Crystal & System & Theory & Remark & Isotropic ³³S hyperfine constant [MHz] & ³³S anisotropic hf interaction constant b (A_parallel = a_iso + 2b) [MHz] \\
\hline
diamond cubic Si & substitutional B impurity paired with a substitutional S impurity (B_{Si}–S_{Si}), charge 0, spin 1/2, about C3v symmetry, nucleus: S with 3 Si at 2.32 to 2.33 Å, part of the defect, 3.06 Å from the atom with the most spin & HSE & probably depends on the cell's size; the isotropic part lacks core polarization & 144 & -0.73 \\